{"compound": "SrCaScReO6", "space_group": "F-43m", "system": "m/n superlattice, m = 1, n = 1", "method": "WC", "computed E_gap [eV]": 0.00}
{"compound": "boron nitride", "system": "two-dimensional structure, double layer, 180° relative rotation, N facing a hollow of the other layer", "method": "non-SCC DFTB+LJ (tight binding)", "computed E_gap [eV]": 3.70}